Calculated properties

At the DFT (PBEsol) level, cobalt on the Ru sublattice at the Σ3 (111)[1-10] symmetric tilt grain boundary in RuAl with the CsCl structure (1.62 solute atoms per nm²) (remark: not checked against measurements) shows a segregation energy from the same sort of site in bulk RuAl (negative if bound) (most stable site) of -0.14 eV.